| Compound | System | Theory | Remark | Shortest distance from the molecule's C to the surface's W [Å] | Shortest distance from the molecule's Hf to the surface's W [Å] | Shortest distance from the molecule's O to the surface's W [Å] | h(Hf) of the precursor above the uppermost heavy atom of the unperturbed layer [Å] | q_Bader of the adsorbed molecule [e] |
|---|---|---|---|---|---|---|---|---|
| bare tungsten(110) | tetrakis(tert-butoxo)hafnium adsorbed on a full inhibitor layer of bis(dimethylamino)dimethylsilane (bound by SiMe2(NMe2)2 → SiC4H12N* + C2H6N*; 1.3 per nm²), less one molecule per cell,, 1.48 nm² cell | r2SCAN+rVV10 | crowded by its periodic images | 2.62 | 3.29 | 2.03 | -0.4 | -0.29 |